DFT results

Calculations on Ti2Sn (Cmcm) with DFT (r2SCAN) yield a d ln M/d ln V of 2.65 and an inverse volume compressibility of 103 GPa.

With DFT (r2SCAN), we obtain for Ti9Se2 (Pbam) a d ln M/d ln V of 5.28 and an inverse volume compressibility of 116 GPa.

Calculations on Ag$_2$Cl$_{13}$ (P$\bar{1}$, No. 2) with r2SCAN+rVV10 yield a d ln M/d ln V of 0.03 and an inverse volume compressibility of 11.8 GPa.

With DFT (r2SCAN), we obtain for Zr$_5$NiZn$_4$ (P4/mmm, No. 123) a d ln M/d ln V of 2.87 and an inverse volume compressibility of 117 GPa.